We ran DFT-HSE06 on F on N's site next to Li on Ga's site in wurtzite GaN (P63mc) (charge +1, spin 1/2, about Cs symmetry, nucleus: Ga with 4 N at 1.94 to 1.95 Å, 4.39 Å from the atom with the most spin, mean of 2 alike) (remark: the isotropic part lacks core polarization) and found that its isotropic hyperfine parameter a(⁶⁹Ga) is -8.02 MHz and its axial hyperfine coupling constant b of ⁶⁹Ga (with A∥ = a + 2b) is 0.91 MHz.